DFT results

With ωB97M-V//r2SCAN+rVV10, we obtain for the reaction Ni* + PMe3(g) → Ni(PMe3)* at the added Ni atom (originally bonded to 4 Cl) on NiCl2(10-14) with one added NiCl2 unit (1.44 nm² cell) (remark: not checked against measurements; another spin state is close in energy) a reaction energy ΔE for taking up the ligand of -2.13 eV.
With LAK ΔSCF on r2SCAN geometries, we obtain for the O atom (of those within 4 Å) whose 1s level changes most at an O vacancy holding one H (charge -1; with two electrons trapped on metals) in amorphous oxide with a metal composition of In:Ga:Zn = 1:4:1 (remark: not checked against measurements; a learned potential made the glass; some sites may ionize in a larger cell; some sites include a lasting rearrangement of the glass; most sites are probably less stable than at charge +1) a site-to-site variation (1σ) in the O 1s core-level shift across 6 sites of 0.36 eV.
With rev-vdW-DF2//r2SCAN+rVV10, we obtain for butanal adsorbed on amorphous TiO₂ surface with an OH density of 4.1 nm⁻² (supercell area of 1.46 nm²) (remark: not checked against measurements; one patch of a glass that a learned potential made) a molecular adsorption energy, E(surface + molecule) − E(surface) − E(molecule) of -1.04 eV.
Calculations on perovskite (SrTiO₃)_4 containing 1 substitutional Hf at Ti positions ((001)-oriented film under +3% biaxial strain, space group P2) with r2SCAN+rVV10 (remark: not checked against measurements; for one orientation of the dopants) yield a mean bond distance around Sr of 2.758 Å, a shortest Sr bond length of 2.587 Å, a Sr effective coordination number of 10.4, a max. Sr displacement from ideal site of 0.17 Å, a mean bond distance around Hf of 2.066 Å and a shortest Hf bond length of 2.034 Å.